Compound & Symmetry & Case & Method & Result \\
\hline
tetragonal LiNbIrAl & P-42m, no. 111 & +1.6% biaxial strain in the (100) plane, other dimensions held & PBEsol & density of states within about 0.4 eV of the Fermi level 0.259 states/eV per atom; energy relative to the unstrained cell 8.383 meV/atom; mean in-plane stress, positive in tension 5.569 GPa \\
Pt5Ni7 & Pmmm & - & EV93 & density of states within about 0.4 eV of the Fermi level 1.337 states/eV per atom; spin polarisation near the Fermi level -55.09 %; largest spin moment on one atom 0.813 μB \\
trigonal SiNi3Ge2 & P3m1, no. 156 & - & PBEsol & density of states within about 0.4 eV of the Fermi level 0.442 states/eV per atom \\
cubic Hf4GaO8 & F-43m, no. 216 & -1% biaxial strain in the (001) plane & r²SCAN & density of states within about 0.4 eV of the Fermi level 0.224 states/eV per atom; energy relative to the unstrained cell 1.193 meV/atom; mean in-plane stress, positive in tension -1.183 GPa \\